Experimentally, Fe (Im-3m) has a mean surface energy of 2.1 J/m² (generally measured just below the melting point). We ran CHGNet 0.3.0 (machine-learned potential) on a (110)-oriented surface of Fe (space group Fm-3m) (film 9.6 angstroms in thickness) and found that its surface energy σ is 1.78 J/m2.
In experiments on TiO2 (rutile, P42/mnm), the mean surface energy is 2.2 J/m² (calorimetry). When a (100)-oriented surface of rutile (TiO2) (film 11.6 angstroms in thickness) is calculated with MACE-MPA-0+D3(BJ) (machine-learned potential), the surface energy σ is 1.05 J/m2.
We ran DFT (PBEsol) on the (11-20) surface of Al4PAs2Sb (space group R3m) (8.1 Å film) and found that its surface energy σ is 0.70 J/m2.
In the lab, Al2O3 (phase not stated) shows a mean surface energy of 0.905 J/m² (polycrystal). We ran DFT (PBE) on a (100)-oriented surface of theta-Al2O3 (film 11.6 angstroms in thickness) and found that its surface energy σ is 0.61 J/m2.